Calculated properties

Within r2SCAN, Au6Ca2Si (space group No. 225) is found to have a mean Bader effective charge QB of Ca of 1.49 e, a mean Bader effective charge QB of Au of -0.72 e and a mean Bader effective charge QB of Si of 1.36 e.

Nb2O13Te4 (space group No. 2) was studied in r2SCAN, where its elastic stiffness constant C45 equals -0.6 GPa, its elastic stiffness constant C46 equals 0.3 GPa and its elastic stiffness constant C56 equals 10.8 GPa.

GdMg2MnH8 (space group P-3m1) was studied in r2SCAN, where its magnetization equals 0.79 T.

HfTi2Mo (space group P4/mmm) was studied in r2SCAN, where its reflectance (λ = 450 nm) equals 53 %, its reflectance (λ = 550 nm) equals 54 %, its reflectance (λ = 633 nm) equals 58 % and its reflectance (λ = 650 nm) equals 59 %.